Bi2 Cu1 In1 O6 (space group C2/m) by r2SCAN+rVV10 => energy of formation -1.2 eV per atom
ordered Mg0.4Cd0.6S (space group C2) by r2SCAN+rVV10 => energy of formation -1.1 eV per atom
Fe12 Na1 O20 Rb3 (space group F23) by r2SCAN+U => energy of formation -1.6 eV per atom
Co3 O5 Zr1 (space group P21/c) by r2SCAN+U+rVV10 => energy of formation -2.0 eV per atom